First-principles data

According to AM05, Cu6Sn (R-3m) (remark: doubtful: it includes the strain energy of another functional's geometry) has a formation energy of 0.03 eV per atom. At the MACE-MPA-0 (machine-learned potential) level, TiFe2In (P4/mmm) shows a formation energy of 0.00 eV per atom. According to vdW-DF3-opt2, SrMg2Ag4 (I4/mmm) (remark: doubtful: it includes the strain energy of another functional's geometry) has a formation energy of -0.27 eV per atom. According to SCAN, Nb3Cr2 (P4/mmm) (remark: doubtful: it includes the strain energy of another functional's geometry) has a formation energy of 0.07 eV per atom.